When BiSbO4 (P2_1/c) ((001) plane strained biaxially by -4.5%, remaining dimensions unchanged) is calculated with DFT (PBEsol), the nearest-neighbor distance averaged over all atoms is 1.989 Å, the distance from oxygen to the closest atom in its first coordination shell is 1.886 Å and the distance from oxygen to the furthest atom in its first coordination sphere is 1.996 Å. When GdYN2 (P-6m2) (at 10 GPa) is calculated with PET-OMat-S (machine-learned potential), the lowest zone-centre optic mode frequency (negative when imaginary) is 151.2 cm⁻¹.